First-principles data

[DFT-r2SCAN] Ti2Ta4Ga3C3 (C2/c): Ga 4p orbital occupancy per atom = 2.3, DOS-weighted average of E − E_F over occupied Ga 4p states = -3.24 eV, C 2p orbital occupancy per atom = 3.3, DOS-weighted average of E − E_F over occupied C 2p states = -4.79 eV
[DFT-r2SCAN] Pt₂V₃Ti₃ (Pmm2, No. 25): Ti 3d orbital occupancy per atom = 3.0, DOS-weighted average of E − E_F over occupied Ti 3d states = -1.66 eV, V 3d orbital occupancy per atom = 3.9, DOS-weighted average of E − E_F over occupied V 3d states = -1.54 eV, Pt 5d orbital occupancy per atom = 8.8, DOS-weighted average of E − E_F over occupied Pt 5d states = -4.48 eV
[DFT-r2SCAN] Cu₂S (Pnma, No. 62): Cu 3d orbital occupancy per atom = 9.8, occupied Cu 3d band center relative to the valence band maximum = -2.71 eV, S 3p orbital occupancy per atom = 4.9, occupied S 3p band center relative to the valence band maximum = -4.82 eV
[DFT-r2SCAN] Ni₈V₂Ge (C2/m, No. 12): Ge 4p orbital occupancy per atom = 3.2, DOS-weighted average of E − E_F over occupied Ge 4p states = -4.83 eV
[DFT-r2SCAN] Zn₃Ag₁₃ (Amm2, No. 38): Ag 4d orbital occupancy per atom = 9.9, DOS-weighted average of E − E_F over occupied Ag 4d states = -4.93 eV, Zn 3d orbital occupancy per atom = 10, DOS-weighted average of E − E_F over occupied Zn 3d states = -7.69 eV
[DFT-r2SCAN] BiSn₂In₃ (P2₁/m, No. 11): In 5s orbital occupancy per atom = 1.3, DOS-weighted average of E − E_F over occupied In 5s states = -4.92 eV, In 5p orbital occupancy per atom = 1.8, DOS-weighted average of E − E_F over occupied In 5p states = -3.54 eV, Sn 5s orbital occupancy per atom = 1.5, DOS-weighted average of E − E_F over occupied Sn 5s states = -6.80 eV
[DFT-r2SCAN] Nb14IrGa (Cmmm): Nb 4d orbital occupancy per atom = 4.2, DOS-weighted average of E − E_F over occupied Nb 4d states = -1.82 eV, Ir 5d orbital occupancy per atom = 7.8, DOS-weighted average of E − E_F over occupied Ir 5d states = -3.59 eV, Ga 4s orbital occupancy per atom = 1.1, DOS-weighted average of E − E_F over occupied Ga 4s states = -7.17 eV
[DFT-r2SCAN] Sn₇Al₂Sr₅ (C2/m, No. 12): Al 3p orbital occupancy per atom = 2.4, DOS-weighted average of E − E_F over occupied Al 3p states = -3.40 eV, Sn 5s orbital occupancy per atom = 1.5, DOS-weighted average of E − E_F over occupied Sn 5s states = -7.38 eV, Sn 5p orbital occupancy per atom = 3.2, DOS-weighted average of E − E_F over occupied Sn 5p states = -2.44 eV
[r²SCAN+U] OsPaCrO₆ (P-31c, No. 163): Os 5d orbital occupancy per atom = 5.6, occupied Os 5d band center relative to the valence band maximum = -3.87 eV, O 2p orbital occupancy per atom = 4.8, occupied O 2p band center relative to the valence band maximum = -4.82 eV
[r²SCAN+U] CrSn2V3(PO4)6 (P1): Cr 3d orbital occupancy per atom = 4.0, occupied Cr 3d band center relative to the valence band maximum = -3.24 eV, Sn 5s orbital occupancy per atom = 1.8, occupied Sn 5s band center relative to the valence band maximum = -4.36 eV, Sn 5p orbital occupancy per atom = 0.9, occupied Sn 5p band center relative to the valence band maximum = -4.56 eV
[DFT-r2SCAN] Al₂Pt₂PdFeTi₂ (P-4m2, No. 115): Pt 5d orbital occupancy per atom = 8.9, DOS-weighted average of E − E_F over occupied Pt 5d states = -4.56 eV, Al 3p orbital occupancy per atom = 2.5, DOS-weighted average of E − E_F over occupied Al 3p states = -3.91 eV
[DFT-r2SCAN] NiNbB₂ (Pnma, No. 62): Nb 4d orbital occupancy per atom = 4.1, DOS-weighted average of E − E_F over occupied Nb 4d states = -3.63 eV, Ni 3d orbital occupancy per atom = 8.7, DOS-weighted average of E − E_F over occupied Ni 3d states = -2.72 eV, B 2p orbital occupancy per atom = 2.6, DOS-weighted average of E − E_F over occupied B 2p states = -4.91 eV
[DFT-r2SCAN] Sn₃InIr₄Ca₂ (P-4m2, No. 115): Ir 5d orbital occupancy per atom = 8.3, DOS-weighted average of E − E_F over occupied Ir 5d states = -2.46 eV, In 5s orbital occupancy per atom = 1.2, DOS-weighted average of E − E_F over occupied In 5s states = -6.15 eV, In 5p orbital occupancy per atom = 2.1, DOS-weighted average of E − E_F over occupied In 5p states = -3.79 eV
[DFT-r2SCAN] Zr6CoIn2 (P-62m): Zr 4d orbital occupancy per atom = 3.0, DOS-weighted average of E − E_F over occupied Zr 4d states = -1.49 eV, Co 3d orbital occupancy per atom = 7.9, DOS-weighted average of E − E_F over occupied Co 3d states = -2.08 eV, In 5s orbital occupancy per atom = 1.2, DOS-weighted average of E − E_F over occupied In 5s states = -5.86 eV
[DFT-r2SCAN] La2In2Sn (C2/m): In 5p orbital occupancy per atom = 2.1, DOS-weighted average of E − E_F over occupied In 5p states = -2.07 eV, Sn 5s orbital occupancy per atom = 1.3, DOS-weighted average of E − E_F over occupied Sn 5s states = -7.69 eV, Sn 5p orbital occupancy per atom = 2.7, DOS-weighted average of E − E_F over occupied Sn 5p states = -2.57 eV
[DFT-r2SCAN] Mo₅Zr (C2/m, No. 12): Zr 4d orbital occupancy per atom = 3.1, DOS-weighted average of E − E_F over occupied Zr 4d states = -2.15 eV, Mo 4d orbital occupancy per atom = 5.2, DOS-weighted average of E − E_F over occupied Mo 4d states = -2.46 eV